DFT-r2SCAN run on triclinic Rb3Y(IO3)6 (space group P-1) finished: field gradient Vzz (Y) = -4.32 ×10²¹ V/m², field gradient's asymmetry (Y) = 0.87
DFT-r2SCAN run on tetragonal Cr2Ni9Al (space group P4/mmm) finished: field gradient Vzz (Cr) = 0.46 ×10²¹ V/m², field gradient's asymmetry (Cr) = 0.00, quadrupole coupling size (Cr) = 1.68 MHz, highest NQR line (Cr) = 0.840 MHz, field gradient Vzz (Al) = -0.07 ×10²¹ V/m², field gradient's asymmetry (Al) = 0.00
r2SCAN+U run on orthorhombic Li4CoF6 (space group Cmcm) finished: field gradient Vzz (Co) = 4.10 ×10²¹ V/m², field gradient's asymmetry (Co) = 0.81, quadrupole coupling size (Co) = 41.6 MHz, highest NQR line (Co) = 8.29 MHz
DFT-r2SCAN run on rhombohedral CsIn(CO3)2 (space group R-3) finished: field gradient Vzz (Cs) = -18.0 ×10²¹ V/m², field gradient's asymmetry (Cs) = 0.00, quadrupole coupling size (Cs) = 1.50 MHz, highest NQR line (Cs) = 0.321 MHz, field gradient Vzz (In) = 1.86 ×10²¹ V/m², field gradient's asymmetry (In) = 0.00
DFT-r2SCAN run on rhombohedral Sc4Zn2InGa (space group R-3m) finished: field gradient Vzz (Zn) = -0.01 ×10²¹ V/m², field gradient Vzz (In) = 0.20 ×10²¹ V/m², field gradient's asymmetry (In) = 0.00, quadrupole coupling size (In) = 3.70 MHz, highest NQR line (In) = 0.617 MHz, field gradient Vzz (Ga) = -0.22 ×10²¹ V/m²
DFT-r2SCAN run on orthorhombic MgPd6Ga (space group Cmmm) finished: field gradient Vzz (Mg) = 0.87 ×10²¹ V/m², field gradient's asymmetry (Mg) = 0.08, quadrupole coupling size (Mg) = 4.17 MHz, highest NQR line (Mg) = 1.25 MHz, field gradient Vzz (Ga) = 5.08 ×10²¹ V/m², field gradient's asymmetry (Ga) = 0.19
DFT-r2SCAN run on IrPd2Ga2 (space group Cmmm) finished: field gradient Vzz (Pd) = 2.65 ×10²¹ V/m², field gradient's asymmetry (Pd) = 0.36, quadrupole coupling size (Pd) = 42.3 MHz, highest NQR line (Pd) = 12.4 MHz, field gradient Vzz (Ga) = -0.81 ×10²¹ V/m², field gradient's asymmetry (Ga) = 0.16
DFT-r2SCAN run on hexagonal Ti6CrGa2 (space group P-62m) finished: field gradient Vzz (Cr) = 3.80 ×10²¹ V/m², field gradient's asymmetry (Cr) = 0.10, quadrupole coupling size (Cr) = 13.8 MHz, highest NQR line (Cr) = 6.91 MHz, field gradient Vzz (Ga) = 10.0 ×10²¹ V/m², field gradient's asymmetry (Ga) = 0.04
DFT-r2SCAN run on monoclinic Sr3Au3Ga (space group C2/m) finished: field gradient Vzz (Ga) = 5.91 ×10²¹ V/m², field gradient's asymmetry (Ga) = 0.24, quadrupole coupling size (Ga) = 24.5 MHz, highest NQR line (Ga) = 12.3 MHz
r2SCAN+rVV10 run on rhombohedral Pa2O2Se2S (space group R-3m) finished: field gradient Vzz (S) = 3.62 ×10²¹ V/m², field gradient's asymmetry (S) = 0.00, quadrupole coupling size (S) = 6.07 MHz, highest NQR line (S) = 3.04 MHz
DFT-r2SCAN run on hexagonal YSc2B6 (space group P6/mmm) finished: field gradient Vzz (Y) = 0.30 ×10²¹ V/m², field gradient's asymmetry (Y) = 0.00, field gradient Vzz (Sc) = 1.04 ×10²¹ V/m², field gradient's asymmetry (Sc) = 0.00, quadrupole coupling size (Sc) = 5.51 MHz, highest NQR line (Sc) = 1.18 MHz
DFT-r2SCAN run on trigonal Ac2PH2Cl (space group P-3m1) finished: field gradient Vzz (Ac) = 27.8 ×10²¹ V/m², field gradient's asymmetry (Ac) = 0.00, field gradient Vzz (P) = -0.29 ×10²¹ V/m², field gradient's asymmetry (P) = 0.00, field gradient Vzz (H) = -0.29 ×10²¹ V/m², field gradient's asymmetry (H) = 0.00
DFT-r2SCAN run on monoclinic Y4Co2Ga5 (space group P2/m) finished: field gradient Vzz (Co) = 5.32 ×10²¹ V/m², field gradient's asymmetry (Co) = 0.63, quadrupole coupling size (Co) = 54.0 MHz, highest NQR line (Co) = 11.1 MHz
DFT-r2SCAN run on ZrTi2Pd (space group P4/mmm) finished: field gradient Vzz (Zr) = 2.99 ×10²¹ V/m², field gradient's asymmetry (Zr) = 0.00, quadrupole coupling size (Zr) = 12.7 MHz, highest NQR line (Zr) = 3.82 MHz, field gradient Vzz (Ti) = 1.65 ×10²¹ V/m², field gradient's asymmetry (Ti) = 0.00
DFT-r2SCAN run on orthorhombic LaTiTaO6 (space group Pna2_1) finished: field gradient Vzz (La) = 16.3 ×10²¹ V/m², field gradient's asymmetry (La) = 0.15, quadrupole coupling size (La) = 81.2 MHz, highest NQR line (La) = 17.4 MHz, field gradient Vzz (Ti) = -2.07 ×10²¹ V/m², field gradient's asymmetry (Ti) = 0.78
DFT-r2SCAN run on trigonal Fr2In4O7 (space group P-31m) finished: field gradient Vzz (Fr) = -17.9 ×10²¹ V/m², field gradient's asymmetry (Fr) = 0.00
r2SCAN+rVV10 run on C8H2Cl2O4Zn (space group P21/c) finished: field gradient Vzz (Zn) = 5.26 ×10²¹ V/m², field gradient's asymmetry (Zn) = 0.69, quadrupole coupling size (Zn) = 15.5 MHz, highest NQR line (Zn) = 4.33 MHz
DFT-r2SCAN run on orthorhombic MgTa2N4 (space group Cmcm) finished: field gradient Vzz (Mg) = 1.93 ×10²¹ V/m², field gradient's asymmetry (Mg) = 0.26, quadrupole coupling size (Mg) = 9.30 MHz, highest NQR line (Mg) = 2.75 MHz, field gradient Vzz (Ta) = -9.45 ×10²¹ V/m², field gradient's asymmetry (Ta) = 0.66
DFT-r2SCAN run on monoclinic Sc4Zr2Ge3C3 (space group C2/c) finished: field gradient Vzz (Zr) = 3.99 ×10²¹ V/m², field gradient's asymmetry (Zr) = 0.40, quadrupole coupling size (Zr) = 17.0 MHz, highest NQR line (Zr) = 4.95 MHz
DFT-r2SCAN run on orthorhombic La3Fe2Sn7 (space group Cmmm) finished: field gradient Vzz (Fe) = 2.76 ×10²¹ V/m², field gradient's asymmetry (Fe) = 0.50
DFT-r2SCAN run on tetragonal Mn2TiAl (space group P4/mmm) finished: field gradient Vzz (Mn) = -1.16 ×10²¹ V/m², field gradient's asymmetry (Mn) = 0.00, quadrupole coupling size (Mn) = 9.24 MHz, highest NQR line (Mn) = 2.77 MHz, field gradient Vzz (Ti) = 3.22 ×10²¹ V/m², field gradient's asymmetry (Ti) = 0.00
r2SCAN+rVV10 run on TlBr2 (space group I41/a) finished: field gradient Vzz (Br) = 43.9 ×10²¹ V/m², field gradient's asymmetry (Br) = 0.15, quadrupole coupling size (Br) = 328 MHz, highest NQR line (Br) = 164 MHz
r2SCAN+rVV10 run on Ba2CdS2I2 (space group I4/mmm) finished: field gradient Vzz (S) = 6.60 ×10²¹ V/m², field gradient's asymmetry (S) = 0.22, quadrupole coupling size (S) = 11.1 MHz, highest NQR line (S) = 5.58 MHz, field gradient Vzz (I) = 3.33 ×10²¹ V/m², field gradient's asymmetry (I) = 0.00
DFT-r2SCAN run on hexagonal Hf2CrAl3 (space group P6_3/mmc) finished: field gradient Vzz (Hf) = 2.87 ×10²¹ V/m², field gradient's asymmetry (Hf) = 0.00, quadrupole coupling size (Hf) = 234 MHz, highest NQR line (Hf) = 50.1 MHz, field gradient Vzz (Cr) = 2.72 ×10²¹ V/m², field gradient's asymmetry (Cr) = 0.00
DFT-r2SCAN run on AuCu3-type YTl3 (space group Pm-3m) finished: field gradient Vzz (Y) = 0.00 ×10²¹ V/m², field gradient Vzz (Tl) = 28.7 ×10²¹ V/m², field gradient's asymmetry (Tl) = 0.00
r2SCAN+rVV10 run on NbTeSe2 (space group P2/m) finished: field gradient Vzz (Te) = -49.0 ×10²¹ V/m², field gradient's asymmetry (Te) = 0.49
DFT-r2SCAN run on tetragonal ScNiPdSi3 (space group I4/mmm) finished: field gradient Vzz (Sc) = 0.57 ×10²¹ V/m², field gradient's asymmetry (Sc) = 0.00, quadrupole coupling size (Sc) = 3.02 MHz, highest NQR line (Sc) = 0.646 MHz, field gradient Vzz (Ni) = -3.28 ×10²¹ V/m², field gradient's asymmetry (Ni) = 0.00
DFT-r2SCAN run on Ca2Pd6InB (space group C2/m) finished: field gradient Vzz (Ca) = 2.01 ×10²¹ V/m², field gradient's asymmetry (Ca) = 0.04, quadrupole coupling size (Ca) = 1.98 MHz, highest NQR line (Ca) = 0.425 MHz, field gradient Vzz (In) = -24.8 ×10²¹ V/m², field gradient's asymmetry (In) = 0.02
DFT-r2SCAN run on tetragonal Ag12ZnSn3 (space group P4/mmm) finished: field gradient Vzz (Zn) = 1.25 ×10²¹ V/m², field gradient's asymmetry (Zn) = 0.00, quadrupole coupling size (Zn) = 3.69 MHz, highest NQR line (Zn) = 1.11 MHz
r2SCAN+rVV10 run on Ba2BiAlSe5 (space group Cmc21) finished: field gradient Vzz (Bi) = -20.6 ×10²¹ V/m², field gradient's asymmetry (Bi) = 0.09, quadrupole coupling size (Bi) = 210 MHz, highest NQR line (Bi) = 35.0 MHz, field gradient Vzz (Al) = -1.39 ×10²¹ V/m², field gradient's asymmetry (Al) = 0.41
r2SCAN+rVV10 run on monoclinic SrAuScTe3 (space group P2_1/m) finished: field gradient Vzz (Sr) = 2.43 ×10²¹ V/m², field gradient's asymmetry (Sr) = 0.89, quadrupole coupling size (Sr) = 17.9 MHz, highest NQR line (Sr) = 2.78 MHz, field gradient Vzz (Sc) = -1.05 ×10²¹ V/m², field gradient's asymmetry (Sc) = 0.74
DFT-r2SCAN run on orthorhombic SrAuIn (space group Pnma) finished: field gradient Vzz (Sr) = 3.08 ×10²¹ V/m², field gradient's asymmetry (Sr) = 0.06, quadrupole coupling size (Sr) = 22.7 MHz, highest NQR line (Sr) = 3.79 MHz, field gradient Vzz (In) = 5.67 ×10²¹ V/m², field gradient's asymmetry (In) = 0.99